DFT results

bare molybdenum(110) versus amorphous SiO2, OH coverage 4.1 nm⁻², initial uptake of MoCl5 after the inhibitor pyridine (100 Pa; a full layer wherever it stays), precursor partial pressure 10 Pa | transition-state theory on rev-vdW-DF2//r2SCAN+rVV10 (no better than guessing on published processes) (remark: this method missed its lab check on sticking probabilities; first steps on ideal surfaces, not a film's selectivity; one patch of a glass that a learned potential made; the slab has a lower form; this approach missed its lab check on selectivity; uptake on Mo(110) may be too high; uptake on SiO2 may be too low) | log10(R_Mo(110)/R_SiO2) for uptake at 250 °C 2.0